Computed values

Calculations on the reaction C2H5O* + H* → EtOH at a full inhibitor layer of ethanol (bound by EtOH + OH* → C2H5O* + H2O; 3.4 per nm²) on OH-terminated amorphous SiO$_2$ (4.1 OH nm⁻²) (1.45 nm² supercell) with rev-vdW-DF2//r²SCAN+rVV10 (remark: r2SCAN+rVV10 missed its lab check on layers' densities and losses; a lower path may exist; one patch of a glass that a learned potential made; the products lie above the transition state; the slab has a lower form) yield a kinetic barrier of 1.51 eV.
Calculations on an O atom (bonded to 1 In, 1 Ga and 1 Zn; 2.86 Å from the defect) at interstitial H (charge +1; as a hydroxyl; nearest metals Ga at 2.4 Å, In at 2.7 Å, Zn at 2.9 Å, In at 2.9 Å and Zn at 3.2 Å) in reduced-density amorphous InGaZnO$_4$ (ρ = 4.75 g cm⁻³) with DFT (r2SCAN) (remark: such values missed their lab check; a learned potential made the glass) yield a ¹⁷O QCC (C_Q) of 5.10 MHz and an EFG tensor asymmetry of 0.36.
With transition-state theory on rev-vdW-DF2//r²SCAN+rVV10, we obtain for the reaction Si2Cl6(g) → Si2Cl5* + Cl* (dissociative adsorption; the two halves go to the two atoms of one dimer) at whichever two nearby dimer atoms give the lowest path (bare Si and bare Si) on clean (001) surface of silicon with 2×1 periodicity (2.36 nm² surface cell) (remark: r2SCAN+rVV10 missed its lab check on barriers; a lower path may exist) a lg(k/s⁻¹), adsorbed state → TS, at 800 °C of 10.4 and a lg(k/s⁻¹), adsorbed state → TS, at 1000 °C of 10.7.
Calculations on a surface Al atom (bonded to 3 O, and to O of the adsorbate; 0.3 Å above the adsorbate-free surface's top heavy atom) beside intact adsorbed MeOH on bare alpha-Al$_2$O$_3$ (0001) (adsorbed at a surface density of 0.73 × 10¹⁴ per cm²) with PBEsol ΔSCF on r²SCAN+rVV10 geometries yield an Al 2p3/2 core-level shift with respect to the substrate line of 0.05 eV.
Calculations on the removal of one surface atom as CuCl(g) on Cu(111) surface carrying 1.5 adsorbed chlorine atoms per nm², with no termination before adsorption (0.66 nm² surface cell) with RPBE//r²SCAN+rVV10 (remark: not checked against measurements; an upper bound) yield an energy of removal at the most favourable site found, using surface ligands where any are needed of 2.93 eV.
Calculations on a Ru dopant on a Hf site (Ru$_{\mathrm{Hf}}$) in monoclinic HfO$_2$ in P2$_1$/c (spin magnetic moments of 2 and 1 μB in charge states 0 and -1, respectively) with DD-r²SCAN yield a generalized coordinate change ΔQ, charge states 0/-1 of 1.50 amu^½ Å and a max. atomic displacement, 0/-1 of 0.11 angstrom.
Calculations on the band of the symmetric C-H stretch of CH3 bonded to C (one mode per cell) at the reacting site before the step Et* + H* → C2H6 (earlier: C2H6 dissociates at a bond to H) on clean (0001) surface of ruthenium (cell area 1.0 nm²) with DFT (PBEsol) yield an average bond length for the stretching mode of 1.104 angstrom.
With HSE06-D3(BJ)//r²SCAN+rVV10, we obtain for pyridine adsorbed on NH$_2$/NH-terminated amorphous Si$_3$N$_4$ (4.3 NH$_2$/nm², 4.3 NH/nm²) (1.16 nm² supercell) (remark: not checked against measurements; one patch of a glass that a learned potential made; the slab has a lower form) an adsorption energy for molecular (undissociated) adsorption, negative if favorable of -0.72 eV.
Calculations on the reaction MoF5* → MoF4* + F* on Mo(110) with optB88-vdW//rev-vdW-DF2 (remark: the same calculation in rev-vdW-DF2 missed its lab check; it probably has a faster way to split) yield an activation energy (E$_a$) relative to the adsorbed reactant state of 0.09 eV and an apparent activation barrier, referenced to the gas-phase reactant of -3.99 eV.
With DFT (LDA), we obtain for vacancy-compensated Ca-doped Pca2₁ HfO$_2$, Ca on 3.12% of cation sites and vacancies on 1.56% of O sites ((001) layer under equibiaxial strain of -2%, one Hf$_{31}$CaO$_{63}$ special quasi-random cell, domain-wall-free switching through Pbcm with oxygen displaced across the cation layers) (remark: the same calculation in r2SCAN+rVV10 missed its lab check; real films switch at far lower fields) an intrinsic coercive field for forward switching, from the steepest slope of the energy path of 23.6 MV/cm and an ideal coercive field from the steepest point of the switching energy profile, backward of 22.4 MV/cm.
Calculations on the ligand-exchange pathway from AlCl3 + Si2H6 to AlHCl2 + SiH3SiH2Cl in the gas phase with ωB97X-D3(BJ) yield an entropy of activation at 298 K and 1 bar (singlet pathway, from separated reactants) of -155.7 J/(mol K) and a zero-point vibrational energy contribution to the enthalpy of activation from separated reactants along the singlet path of 5.7 kJ mol⁻¹.
Calculations on the etch step *NiBr + *Br → NiBr2(g) (the Ni is an adatom, and takes Br from the terrace) on NiAl(110) with 1.1 Br per nm² on its terrace (0.92 nm² cell) with transition-state theory on r²SCAN+rVV10 (remark: not checked against measurements; the products lie above the transition state) yield a lg(k/s⁻¹) for passage over the barrier at 25 °C of 8.8, a lg(k/s⁻¹) for passage over the barrier at 250 °C of 10.4 and a lg(k/s⁻¹) for passage over the barrier at 600 °C of 11.3.
Calculations on polar orthorhombic (space group No. 29, Pca2_1) ZrO$_2$ containing Mo on 12.5% of cation sites and compensating cation-site vacancies on 6.25% of cation sites (fully relaxed, one Zr$_{26}$Mo$_4$O$_{64}$ special quasirandom structure (SQS), single-domain, x_1 along the long axis and x_3 along P, with P referenced to fluorite) with DFT (LDA) (remark: not checked against measurements; uncertain, as one strain is very soft) yield a piezo coefficient d31 of -3.3 pm/V, a piezo coefficient d32 of -4.3 pm/V, a piezo coefficient d15 of -3.6 pm/V and a piezo coefficient d24 of 14.9 pm/V.
Calculations on the aqueous cleavage of the Si-O bond of Si(C3H7)(OH)2-OSiH3 (a cluster model of a low-k film or a silane's monolayer) by OH⁻ (3 extra explicit H2O, [etchant] = 1 M, associative pathway) with ωB97M-V/SMD//B3LYP-D4 (remark: this method missed its lab check; the change with temperature is unreliable) yield a Gibbs energy of activation at 80 °C taken as the largest increase from the reactants or any preceding minimum of 61.8 kJ mol⁻¹ and a log10 of the Eyring rate constant per bond (s⁻¹) at 80 °C and 1 M etchant of 3.7.
Calculations on CH3CH(CH3)NCCHNC(CH)CH3 adsorbed on Al/Co-terminated CoAl(110) with rev-vdW-DF2 (remark: the program warned about an electronic state) yield a net Bader charge of the adsorbate of -2.22 e, a Δφ on adsorption at 1.6 nm² per adsorbate of -0.84 eV and an ω$_{max}$ of the adsorbate (harmonic) of 3071 cm⁻¹.
Calculations on 2H-phase MoSe$_2$ (P63/mmc) with 3.12% Re-for-Mo substitution (dopant concentration 5.0×10²⁰ cm⁻³) (periodically doped bulk layered solid, neutral dopants, cell held at the pristine r2SCAN+rVV10 size and shape, no spin-orbit interaction) with r²SCAN on r²SCAN+rVV10 geometries (remark: the same calculation in HSE06 missed its lab check; the sampled k-points may miss some valleys) yield an optical effective mass of the undoped host with the same number of electrons added in a jellium background of 0.666 m_0 and a Drude plasma frequency of the pristine host with the same electron concentration and a uniform compensating background of 1.02 eV.